First-principles data

| compound | space group | method | remark | result |
|---|---|---|---|---|
| Tl2Ga2Se3Te | R3m | HSE06+D3(BJ) | - | theoretical Eg (direct) 0.474 eV; mh* (harmonic average over directions) 0.129 m_e |
| GeSi | No. 51 | DFT-r2SCAN | - | V/N 21.3 Å^3/atom |
| Sr2CaAu | P4mm | DFT-PBEsol | - | incompressibility 24 GPa |
| ZrPtCoAl | F-43m | RPA@PBEsol | not the ground state; doubtful: it includes the strain energy of another functional's geometry | formation energy -0.75 eV atom⁻¹ |